crystal, space group, system, method, remark, result
NiV2Te2O10, P-1, -, r²SCAN, without LO-TO splitting, highest phonon wavenumber at q = 0 (without LO–TO splitting) 891 cm-1
CdMg2O3, P-3m1, -, HSE, -, high-frequency dielectric constant 3.63; frequency of the softest optical mode at the Brillouin-zone center 129 cm-1; highest zone-centre vibrational frequency including the LO shift 653 cm-1
WCr2O6, Pbcn, -, r2SCAN+U+rVV10, with a line 83% as strong at 562 cm⁻¹, strongest IR peak wavenumber 646 cm-1
Fe10Al6B, P-31m, (2-1-12) surface, r²SCAN, -, surface formation energy 1.96 J/m²